First-principles data

compound & symmetry & system & theory & result \\
\hline
SnY$_4$Mg$_3$ & R$\bar{3}$m, #166 & $\mathrm{Pb_{Mg}}$ center (next to 3 Mg, 3 Sn and 8 Y), substitution level 1/12 & r2SCAN meta-GGA & D(E) averaged from about 0.4 eV below to about 0.4 eV above E$_F$ 0.674 states/eV per atom \\
Al$_3$AgBa & I4mm, #107 & - & v2-sregTM & D(E) averaged from about 0.4 eV below to about 0.4 eV above E$_F$ 0.455 states/eV per atom \\
PbK$_2$SeTe & P2$_1$/m, #11 & - & GGA-PBEsol & lowest zone-center optical phonon frequency (negative if imaginary) 31.09 cm⁻¹ \\
MgLaSc2Pd4 & R-3m & - & HSE06 hybrid DFT & D(E) averaged from about 0.2 eV below to about 0.2 eV above E$_F$ 0.574 states/eV per atom \\
VOF3 & - & sheet & HSE06 hybrid DFT & lattice parameter a 5.166 angstrom; unit cell dimension b 9.506 angstrom; vertical distance between the top and bottom atoms 4.202 angstrom \\
BiInAuNi$_3$ & P3m1, #156 & (11$\bar{2}$0) facet, 8.8 Å thin film & GGA-PBEsol & γ$_{surf}$ 0.87 J m-2 \\
Hf$_8$CN$_7$ & P2/m, #10 & $\mathrm{N_{i}}^{0}$ center, 32-atom supercell, elemental reference states & GGA-PBEsol & formation enthalpy 2.35 eV \\
Al$_2$Cu$_3$Pd$_4$ & P$\bar{3}$m1, #164 & (11$\bar{2}$0) facet, 8.4 Å thin film & GGA-PBEsol & γ$_{surf}$ 1.73 J m-2 \\
ZnLiKTe$_2$ & I$\bar{4}$m2, #119 & $\mathrm{Li_{i}}^{0}$ center, 25 atoms per supercell & r2SCAN meta-GGA & maximum atomic displacement in the host lattice 0.583 angstrom \\
Sb$_3$AsS$_6$ & Pmc2$_1$, #26 & two-dimensional structure, 2-layer & DFT-LDA & calculated bandgap 0.75 eV \\
Al$_4$Sc$_5$La & P4/mmm, #123 & $\mathrm{Y_{La}}$ center, substitution level 1/4 & HSE06 hybrid DFT & D(E) averaged from about 0.4 eV below to about 0.4 eV above E$_F$ 0.491 states/eV per atom \\
Sn$_2$Pd$_4$ScY & R$\bar{3}$m, #166 & (11$\bar{2}$0) facet, 6.9 Å thin film & r²SCAN+SOC & calculated bandgap 0.00 eV \\